Simulation summary

When Au2AgSn in P-6m2 is calculated with MACE-MPA-0 (machine-learned potential), the stiffness matrix element C11 is 66.17 GPa, the stiffness matrix element C12 is 76.69 GPa, the stiffness matrix element C13 is 61.67 GPa, the stiffness matrix element C33 is 117.9 GPa and the stiffness matrix element C44 is 20.16 GPa.